{"compound": "PbO", "space_group": "P4/nmm", "system": "on the lattice of SnO", "method": "PBE+D3(BJ)", "lowest optical phonon at the zone centre (negative if imaginary) [cm⁻¹]": 93.37}
{"compound": "In2LiRu", "space_group": "Fm-3m, No. 225", "method": "DFT (LDA)", "calculated band gap [eV]": 0.00}
{"compound": "S3Se3Sn2Ti", "space_group": "P3m1, No. 156", "system": "(0001) plane strained biaxially by +0.8%", "method": "PBE+D3(BJ)", "remark": "doubtful: the gap is so narrow that the bands may be inverted", "electron effective mass [m_e]": 0.76}
{"compound": "WMoO6", "space_group": "P4cc", "system": "-1% biaxial strain in the (100) plane", "method": "DFT-PBEsol", "calculated band gap [eV]": 0.82}
{"compound": "AlCl8Mg2Tl", "space_group": "Cmmm, No. 65", "method": "DFT-PBEsol", "electron effective mass [m_e]": 0.65}
{"compound": "AuIn2Sb3", "space_group": "Cm, No. 8", "system": "Imm2 atomic arrangement", "method": "LAK", "density of states within about 0.4 eV of the Fermi level [states/eV per atom]": 0.456}
{"compound": "Fe2Ni9Pt", "space_group": "P4/mmm, No. 123", "system": "(100) plane strained biaxially by +1.5%", "method": "EAM (force field)", "volume [Å³/atom]": 11.3}
{"compound": "Cr2Nb2O9Pb", "space_group": "Cmc2_1, No. 36", "method": "PBE+U", "volume [Å³/atom]": 13.6}